## baddeleyite-type hafnia, F_i-Al_Hf pair
HSE06 hybrid DFT results
remark: Al_Hf–F_i(0) can rearrange into a lower defect; Al_Hf–F_i can rearrange into a lower defect; the host may rearrange around F_i(0); F_i can rearrange into a lower defect
pairing energy (isolated defects minus complex) for neutral pair from neutral constituents: 2.14 eV